Simulation summary

r²SCAN+rVV10 run on PbZrO3(0 0 1) (space group #14), film thickness 11.3 Å finished: ionization potential = 5.9 eV
DFT (r2SCAN) run on SnGe2 (space group I-4m2), (100) surface, 4.2 Å film, hydrogen-capped finished: ionization potential = 4.9 eV
r²SCAN+rVV10 run on ZrSnS4, isolated sheet finished: ionization potential = 6.9 eV
optB88-vdW run on KAuBr3 (space group C2/m), (100) surface, 5.4 Å film finished: ionization potential = 5.5 eV